Computed values

Ca2Mg2OF6 in Pmmn, no. 59, ε_biax = +1% in the (001) plane | GGA-PBEsol | mean electron effective mass 0.50 m_e
NbZrCrN3 in I4mm, no. 107, ε_biax = +1% in the (001) plane | GGA-PBE | lattice constant a 3.173 Å | lattice constant c 13.11 Å | density 6.996 g/cm³ | mean distance to the nearest neighbour 2.085 Å | shortest distance from Zr to its first shell of neighbours 2.119 Å | longest distance from Zr to its first shell of neighbours 2.309 Å